Q: What does rev-vdW-DF2 give for an ordered monolayer of the sulfonic acid C6H6O3S (R-SO3H → RSO3* + H*, R = phenyl, H* on a surface anion) on bare tetragonal SrTiO3(001), TiO2-ended (2.2 molecules per nm², 2 per cell)?
A: The mean number of bonds to the surface is 2 per molecule and the mean bond length from the molecule's O to the surface's Ti is 2.08 Å.

Task: estimate the rev-vdW-DF2 result for an ordered monolayer of the carboxylic acid C13H10O2 (R-COOH → RCOO* + ½ H2, R = biphenyl-4-yl) on adsorbate-free Co(0001) surface (3.17 molecules per nm², 1 per cell).
Answer: mean number of bonds to the surface 2 per molecule and mean bond length from the molecule's O to the surface's Co 1.96 Å

Q: What does rev-vdW-DF2 give for an ordered monolayer of the thiol C6H6S (R-SH → RS* + ½ H2, R = phenyl) on bare Al(111) (4.15 molecules per nm², 2 per cell)?
A: The mean number of bonds to the surface is 2 per molecule and the mean bond length from the molecule's S to the surface's Al is 2.46 Å.

Task: estimate the rev-vdW-DF2 result for an ordered monolayer of the carboxylic acid C7H6O2 (R-COOH → RCOO* + ½ H2, R = phenyl) on adsorbate-free Au(111) surface (3.92 molecules per nm², 2 per cell) (remark: without the herringbone reconstruction).
Answer: mean number of bonds to the surface 2 per molecule and mean bond length from the molecule's O to the surface's Au 2.24 Å